harmonic transition-state theory on optB88-vdW//rev-vdW-DF2 run on reaction chd* → cyclo[CH2CHCHCHCHCH]* + H* on Mo(110) precovered with 2.3 (Cp) per nm², 1.75 nm² cell, chd: 1,3-cyclohexadiene (remark: the same calculation in rev-vdW-DF2 missed its lab check on clean surfaces' barriers; any barrier to entering the layer is left out; may be too fast, as any rise to the separated fragments isn't counted) finished: base-10 logarithm of the reaction probability per incident gas molecule at 300 °C, if not blocked by the layer = 0.0
harmonic transition-state theory on RPBE//rev-vdW-DF2 run on formation of O₂* and O* from O₃* on the Rh(211) slab with Cp preadsorbed at a surface density of 1.7 nm⁻², 1.78 nm² cell (remark: the search may have missed a lower arrangement of the layer; no saddle was found on the path) finished: base-10 logarithm of the reaction probability per incident gas molecule at 300 °C, if not blocked by the layer = 0.0
harmonic transition-state theory on optB88-vdW//rev-vdW-DF2 run on CH₃CH(CH₃)OH* dissociation to CH₃C(CH₃)OH* and H* on Ru(0001) with 1.9 preadsorbed methylcyclopentadienyl groups per nm², 1.59 nm² cell (remark: the same calculation in rev-vdW-DF2 missed its lab check on clean surfaces' barriers; any barrier to entering the layer is left out; may be too fast, as any rise to the separated fragments isn't counted) finished: base-10 logarithm of the reaction probability per incident gas molecule at 300 °C, if not blocked by the layer = -4.5
harmonic transition-state theory on optB88-vdW//rev-vdW-DF2 run on the reaction SiH3N(CH3)2* → SiH2N(CH3)2* + H* on Si-terminated PtSi(011) (axes b < a < c) precovered with 5.1 F per nm², 1.58 nm² cell (remark: the same calculation in rev-vdW-DF2 missed its lab check on clean surfaces' barriers; the surface itself rearranges; the layer rearranges into a higher form than its reference, and a lower one may exist; any barrier to entering the layer is left out; DFT didn't follow the whole path; may be too fast, as any rise to the separated fragments isn't counted) finished: base-10 logarithm of the reaction probability per incident gas molecule at 300 °C, if not blocked by the layer = -3.2
harmonic transition-state theory on RPBE//rev-vdW-DF2 run on the reaction Co(iPr-amd)2* → Co(iPr-amd)* + iPr-amd* on Co/Si-terminated CoSi(100) precovered with 14.1 Si per nm², 1.56 nm² cell, iPr-amd: N,N'-diisopropylacetamidinate (remark: the barrier may be far too high, as the path may not begin at the reactant's lowest pose; the path may rise further; only an estimate, as no saddle converged; may be too fast, as any rise to the separated fragments isn't counted; may be bound too weakly, as this method favours another spin) finished: base-10 logarithm of the reactive sticking coefficient at 300 °C = -16.6
harmonic transition-state theory on RPBE//rev-vdW-DF2 run on the reaction Al(CH3)2Cl* → Al(CH3)Cl* + CH3* on Al-terminated θ-CuAl2(001) precovered with 2.2 hfac per nm², 1.83 nm² cell, hfac: hexafluoroacetylacetonate (remark: the layer has a lower arrangement that the search missed; counts from the reactant's rearranged layer; the top may be too high, as its layer is in a higher form than the reactant's; the search may have missed a lower arrangement of the layer; may be too fast, as any rise to the separated fragments isn't counted) finished: base-10 logarithm of the reaction probability per incident gas molecule at 300 °C, if not blocked by the layer = -20.7
harmonic transition-state theory on RPBE//rev-vdW-DF2 run on SiH₂Cl₂* → SiH₂Cl* + Cl* on Ni/Si-terminated NiSi(111) with 1.7 preadsorbed CH₂CHCH₂ per nm², 1.16 nm² cell (remark: any barrier to entering the layer is left out; the saddle is mainly another motion than the bond's breaking) finished: base-10 logarithm of the reaction probability per incident gas molecule at 300 °C, if not blocked by the layer = -9.6
harmonic transition-state theory on optB88-vdW//rev-vdW-DF2 run on decomposition of surface-bound Si₂H₆ to surface-bound SiH₃SiH₂ and H on Ir(211) with 12.8 coadsorbed F atoms per nm², 1.09 nm² cell (remark: the same calculation in rev-vdW-DF2 missed its lab check on clean surfaces' barriers; the layer rearranges into a higher form than its reference, and a lower one may exist; the barrier may be too low, as DFT didn't follow the whole path; an earlier saddle may be higher) finished: base-10 logarithm of the reaction probability per incident gas molecule at 300 °C, if not blocked by the layer = 0.0
harmonic transition-state theory on RPBE//rev-vdW-DF2 run on H₂O* → OH* + H* on O-precovered, Si-terminated tetragonal WSi₂(112) (14.5 O/nm²), 1.24 nm² cell (remark: the layer has a lower arrangement that the search missed; the surface itself rearranges; the layer rearranges into a higher form than its reference, and a lower one may exist; may include a further rebuilding of the surface; any barrier to entering the layer is left out; only an estimate, as no saddle converged) finished: base-10 logarithm of the reaction probability per incident gas molecule at 300 °C, if not blocked by the layer = -9.7
harmonic transition-state theory on optB88-vdW//rev-vdW-DF2 run on the reaction AlI3* → AlI2* + I* on Al/Co-terminated CoAl(110) precovered with 6.6 Cl per nm², 0.91 nm² cell (remark: the same calculation in rev-vdW-DF2 missed its lab check on clean surfaces' barriers; the saddle has no imaginary mode on a rigid slab; the layer rearranges into a higher form than its reference, and a lower one may exist; any barrier to entering the layer is left out; may be too fast, as any rise to the separated fragments isn't counted) finished: base-10 logarithm of the reaction probability per incident gas molecule at 300 °C, if not blocked by the layer = -0.2
harmonic transition-state theory on RPBE//rev-vdW-DF2 run on Mo₃Si(110) surface reaction MoBr₄* → MoBr₃* + Br* (Si-terminated slab, 8.9 at./nm² of preadsorbed Si), 1.35 nm² cell (remark: the saddle has no imaginary mode on a rigid slab; may be too fast, as any rise to the separated fragments isn't counted) finished: base-10 logarithm of the reactive sticking coefficient at 300 °C = -0.1
harmonic transition-state theory on rev-vdW-DF2 run on MoF₆* → MoF₅* + F* on I-precovered, Si-terminated tetragonal MoSi₂(112) (4.8 I/nm²), 1.24 nm² cell (remark: this method missed its lab check on clean surfaces' barriers; the surface itself rearranges; the layer rearranges into a higher form than its reference, and a lower one may exist; any barrier to entering the layer is left out; may be too fast, as any rise to the separated fragments isn't counted) finished: base-10 logarithm of the reaction probability per incident gas molecule at 300 °C, if not blocked by the layer = 0.0